Computed values

crystal	case	method	Co–N(ring) Wiberg bond index	lowest Co–O(H2O) WBI	max. WBI(Co–OH2)
Co(C6H4N3)(H2O)5⁺ (aq)	octahedral, quartet, ligand bound by 1 ring N; ligand, in any protonation state: benzotriazole	ωB97M-V/SMD//B3LYP-D4 with no outer waters	0.23	0.15	0.16
[Co(C2H3N3)(H2O)5]³⁺(aq)	octahedral, singlet, ligand bound by 1 ring N, protonated at ring N; ligand, in any protonation state: 1,2,4-triazole	ωB97M-V/SMD//B3LYP-D4 with no outer waters	0.47	0.30	0.38